Calculated properties

Within PBE, C5PbSi5Sn [P3, No. 143] (on the lattice of GeSi5C5Sn) is found to have a nearest-neighbor distance averaged over all atoms of 1.965 angstrom and an average Pb-site bond length (4 nearest neighbors) of 2.460 angstrom. Within PBEsol, Al2PAs [R3m] (+2.4% biaxial strain in the (0001) plane, other dimensions held) is found to have a nearest-neighbor distance averaged over all atoms of 2.425 angstrom, a d_min(P–first shell) of 2.390 angstrom and a maximum first-shell bond length around phosphorus of 2.443 angstrom. Within PBE, AlNi2PTi2 [R3m, No. 160] (on the lattice of Ti2Pt2AlP) is found to have a nearest-neighbor distance averaged over all atoms of 2.524 angstrom and an average Ni-site bond length (8 nearest neighbors) of 2.570 angstrom. Within PBEsol, CsKTe [F-43m, No. 216] (on the lattice of CsKSe) is found to have a nearest-neighbor distance averaged over all atoms of 3.473 angstrom and an average Te-site bond length (8 nearest neighbors) of 3.473 angstrom. Within PBE, a two-dimensional crystal of MoO6S is found to have a nearest-neighbor distance averaged over all atoms of 1.715 angstrom, a z_max − z_min of the atomic positions of 7.547 angstrom, a lattice constant a of 3.530 angstrom, a unit-cell parameter b of 3.552 angstrom and an average S-site bond length (5 nearest neighbors) of 1.793 angstrom. Within PBEsol, a two-dimensional crystal of Bi2SnTe4 is found to have a nearest-neighbor distance averaged over all atoms of 3.077 angstrom, a z_max − z_min of the atomic positions of 11.17 angstrom, a lattice constant a of 4.369 angstrom and an average Sn-site bond length (6 nearest neighbors) of 3.126 angstrom. Within PBEsol, SnSi2CGe2 [I-4m2] (+1.6% biaxial strain in the (001) plane, other dimensions held) is found to have a nearest-neighbor distance averaged over all atoms of 2.268 angstrom, a d_min(C–first shell) of 2.093 angstrom and a maximum first-shell bond length around carbon of 2.093 angstrom. Li2O4RhSc [P-3m1, No. 164] (on the lattice of Li2RhAlO4) was studied in PBEsol, where its nearest-neighbor distance averaged over all atoms equals 1.786 angstrom and its average Sc-site bond length (6 nearest neighbors) equals 2.045 angstrom. Within PBEsol, Cu2H2Pd [I4/mmm, No. 139] (on the lattice of Li2PdH2) is found to have a nearest-neighbor distance averaged over all atoms of 1.721 angstrom and an average Cu-site bond length (5 nearest neighbors) of 2.074 angstrom. A two-dimensional crystal of HfSe3TeTi was studied in PBEsol, where its nearest-neighbor distance averaged over all atoms equals 2.604 angstrom, its z_max − z_min of the atomic positions equals 3.446 angstrom, its lattice constant a equals 3.616 angstrom, its unit-cell parameter b equals 6.314 angstrom and its average Hf-site bond length (6 nearest neighbors) equals 2.703 angstrom. 4Hb-tantalum(IV) selenide [P6_3/mmc, No. 194] (-3.6% biaxial strain in the (0001) plane, other dimensions held) was studied in PBE+D3(BJ), where its nearest-neighbor distance averaged over all atoms equals 2.569 angstrom, its d_min(Ta–first shell) equals 2.566 angstrom and its maximum first-shell bond length around tantalum equals 2.572 angstrom. AlRu2W [Fm-3m, No. 225] (on the lattice of NbRu2Al) was studied in PBE, where its nearest-neighbor distance averaged over all atoms equals 2.677 angstrom and its average W-site bond length (8 nearest neighbors) equals 2.677 angstrom. Within r2SCAN+D3(BJ), F4PbSr [P4/nmm, No. 129] (on the lattice of BaPbF4) is found to have a nearest-neighbor distance averaged over all atoms of 2.341 angstrom and an average Sr-site bond length (4 nearest neighbors) of 2.507 angstrom. Cl3ILiNa3 [R3m, No. 160] (+2% biaxial strain in the (0001) plane, other dimensions held) was studied in PBEsol, where its nearest-neighbor distance averaged over all atoms equals 2.844 angstrom, its d_min(I–first shell) equals 3.129 angstrom and its maximum first-shell bond length around iodine equals 3.129 angstrom. Within r²SCAN, Nb3O8Ru [Immm, No. 71] (on the lattice of HfNb3O8) is found to have a nearest-neighbor distance averaged over all atoms of 2.028 angstrom and an average Ru-site bond length (6 nearest neighbors) of 2.107 angstrom. Cl3CsPd [P6_3/mmc, No. 194] (on the lattice of CsCuCl3) was studied in PBE, where its nearest-neighbor distance averaged over all atoms equals 2.761 angstrom and its average Pd-site bond length (6 nearest neighbors) equals 2.533 angstrom. Al2GaNP2 [Imm2, No. 44] (on the lattice of GaAl2NAs2) was studied in PBE, where its nearest-neighbor distance averaged over all atoms equals 2.138 angstrom and its average P-site bond length (4 nearest neighbors) equals 2.427 angstrom. Within PBE, Cu2O5Zn3 [R3m, No. 160] (on the lattice of Cd2Zn3O5) is found to have a nearest-neighbor distance averaged over all atoms of 2.073 angstrom and an average Cu-site bond length (4 nearest neighbors) of 2.089 angstrom. Nb2Pd3S8 [Pbam, No. 55] (on the lattice of Pd3Nb2Se8) was studied in r²SCAN, where its nearest-neighbor distance averaged over all atoms equals 2.372 angstrom and its average distance from the S site to its first coordination shell equals 2.454 angstrom. HfTiGe2O8 [I-4] (on the lattice of HfZrGe2O8) was studied in PBEsol, where its nearest-neighbor distance averaged over all atoms equals 1.849 angstrom and its average Ti-site bond length (8 nearest neighbors) equals 2.149 angstrom. ordered Sn0.25Si0.25Ge0.5 [P31m, No. 157] (+3% biaxial strain in the (0001) plane, other dimensions held) was studied in PBEsol, where its nearest-neighbor distance averaged over all atoms equals 2.494 angstrom, its d_min(Si–first shell) equals 2.430 angstrom and its maximum first-shell bond length around silicon equals 2.594 angstrom. AlLi2Pd [F-43m, No. 216] (on the lattice of Li2AgAl) was studied in PBEsol, where its nearest-neighbor distance averaged over all atoms equals 2.704 angstrom and its average Pd-site bond length (8 nearest neighbors) equals 2.704 angstrom. TiSn2S3Se3 [P3m1] (-1.6% uniaxial strain along [1-100]) was studied in PBE+D3(BJ) (remark: doubtful: the cells may differ in a second way, such as a distortion that only some of them made, so their differences needn't come from the stated change), where its nearest-neighbor distance averaged over all atoms equals 2.558 angstrom, its d_min(Ti–first shell) equals 2.433 angstrom and its maximum first-shell bond length around titanium equals 2.635 angstrom. Ga2In2SeTe3 [Pmm2, No. 25] (+4.5% shear strain between [001] and [100]) was studied in r²SCAN, where its nearest-neighbor distance averaged over all atoms equals 2.835 angstrom, its d_min(Ga–first shell) equals 2.747 angstrom and its maximum first-shell bond length around gallium equals 3.157 angstrom. Within PBE, a two-dimensional crystal of indium(II) selenide (InSe) (+1.2% biaxial strain in its plane) is found to have a nearest-neighbor distance averaged over all atoms of 2.687 angstrom, a z_max − z_min of the atomic positions of 5.325 angstrom, a d_min(Se–first shell) of 2.687 angstrom and a maximum first-shell bond length around selenium of 2.687 angstrom. Within PBEsol, OsSbSe [P2_1/c, No. 14] (+2.4% biaxial strain in the (001) plane, other dimensions held) is found to have a nearest-neighbor distance averaged over all atoms of 2.536 angstrom, a d_min(Se–first shell) of 2.473 angstrom and a maximum first-shell bond length around selenium of 2.805 angstrom. Within PBE, HfO6Sr2Ti [P4/mmm, No. 123] (on the lattice of Sr2HfZrO6) is found to have a nearest-neighbor distance averaged over all atoms of 2.226 angstrom and an average Ti-site bond length (6 nearest neighbors) of 2.045 angstrom. Within PBE+D3(BJ), Hf3S4Se4Zr [P3m1, No. 156] (+2.4% biaxial strain in the (0001) plane, other dimensions held) is found to have a nearest-neighbor distance averaged over all atoms of 2.599 angstrom, a d_min(Hf–first shell) of 2.551 angstrom and a maximum first-shell bond length around hafnium of 2.692 angstrom. In4GaBi5 [R3m] (on the lattice of In4GaSb5) was studied in PBE, where its nearest-neighbor distance averaged over all atoms equals 2.822 angstrom and its average Bi-site bond length (4 nearest neighbors) equals 2.840 angstrom. Ga2S2Se [P-3m1, No. 164] (at 1 GPa) was studied in PBE+D3(BJ) (remark: doubtful), where its nearest-neighbor distance averaged over all atoms equals 2.326 angstrom and its d_min(Ga–first shell) equals 2.308 angstrom. A two-dimensional crystal of molybdenum(IV) telluride (MoTe2) was studied in PBE, where its nearest-neighbor distance averaged over all atoms equals 2.735 angstrom, its z_max − z_min of the atomic positions equals 3.619 angstrom, its lattice constant a equals 3.553 angstrom and its average Te-site bond length (3 nearest neighbors) equals 2.735 angstrom. Within PBEsol, S2SeZn3 [P3m1, No. 156] (-4.5% biaxial strain in the (0001) plane, other dimensions held) is found to have a nearest-neighbor distance averaged over all atoms of 2.272 angstrom, a d_min(S–first shell) of 2.250 angstrom and a maximum first-shell bond length around sulfur of 2.266 angstrom.